Within HSE06, ordered Al0.6Ga0.4Sb0.4As0.6 (Cm, monoclinic) (+1% biaxial strain in the (001) plane) is found to have a lowest optical phonon at the zone centre (negative if imaginary) of 58.38 cm⁻¹.